NiAs-type chromium monosulfide, in the unit cell of NbS by WC => electronic density of states near the Fermi level (within about 0.2 eV) 0.853 states/eV per atom, Fermi velocity averaged over the Fermi surface 3.238 10⁵ m/s, spin polarisation in the vicinity of the Fermi level -15.86 %, largest local magnetic moment (spin contribution) 2.736 μB; vs experiment: unstrained CrS (monoclinic, C2/c): ordered moment 3.4 μB (for Cr, neutron diffraction)
Eu2CuH6 (space group P-3m1, #164) by PBEsol => electronic density of states near the Fermi level (within about 0.2 eV) 0.884 states/eV per atom, spin polarisation in the vicinity of the Fermi level 86.55 %, Hill-averaged shear modulus GH 47.04 GPa, Hill-averaged Young's modulus 116.2 GPa, C11 138.5 GPa, C12 53.10 GPa
Cu3As2O8 (space group P-1, #2), under uniaxial strain of -0.75% in the [100] direction by HSE06 (remark: not the ground state) => maximum first-shell bond length around arsenic 1.715 Å, average transverse strain 0.253 %
SrNiPdSi (space group R3m) by LDA (remark: doubtful: it includes the strain energy of another functional's geometry) => E_form -0.6 eV atom⁻¹
CsScMnI6 (space group P312, #149) by PET-OMat-S (machine-learned potential) => lowest optical phonon frequency at Γ (imaginary shown as negative) 29.60 cm⁻¹
In3Se2S (space group P3m1, #156), 1.5 GPa by HSE06+D3 => V/N 27 Å³/atom
MoV2Te4 (space group C2/m, #12) by PBEsol+DMFT => largest lasting magnetic moment of any d shell in the paramagnetic regime 1.954 μB, maximum equal-time d-shell moment 2.556 μB
AgLiIn2Te4 (space group I-4, #82) by r²SCAN => calculated bandgap 1.3 eV
Rb3TcO4 (space group I-42m, #121), +2% strain along the [100] axis, no transverse cell relaxation by r²SCAN => conduction-band effective mass 1.68 m₀
PtPd2Ni6 (space group C2/m, #12) by MACE-MPA-0 (machine-learned potential) (remark: without LO-TO splitting) => highest Γ-point phonon frequency 232 cm⁻¹
Cs3Ag2I (space group P4/mmm, #123) by N12-SX => calculated bandgap 0.4 eV
Rb2LiScH6 (space group Fm-3m) by r²SCAN => E_form -0.4 eV atom⁻¹